compound & symmetry & functional & remark & ΔEf [eV/atom] \\
\hline
TiTaN2 & Cmc21, no. 36 & DFT (PBEsol) & - & -1.46 \\
Ga3AlSb3P & R3m, no. 160 & DFT (PBEsol) & - & -0.16 \\
VTe2 & P-3m1 & hybrid DFT (HSE06) & doubtful: it includes the strain energy of another functional's geometry & -0.55 \\
Al3BN2P2 & Pm, no. 6 & DFT (r2SCAN) & - & -0.82 \\
Rh5Ti & Cmmm, no. 65 & DFT-LDA & - & -0.43 \\
Ag2Al2SeS3 & C2 & PET-OMAD-S (machine-learned potential) & - & -0.71 \\
Pt3Ag & Pmmm, no. 47 & DFT-LDA & doubtful: it includes the strain energy of another functional's geometry & 0.06 \\
Al3NP2 & P63mc, no. 186 & hybrid DFT (HSE06) & - & -0.69 \\
Ga3InP2Sb2 & P-4m2, no. 115 & DFT-LDA & - & -0.18 \\
LaYV2O8 & I-4m2 & DFT (PBEsol) & - & -3.08 \\
RhLiCs2Cl6 & P-3m1, no. 164 & PET-OMAD-S (machine-learned potential) & - & -1.54 \\
NbIrGa & P-62m & vdW-DF-C09 & doubtful: it includes the strain energy of another functional's geometry & -0.56 \\